With HSE06, we obtain for AgO2Rb (space group #63) a calculated least direct gap of 3.15 eV.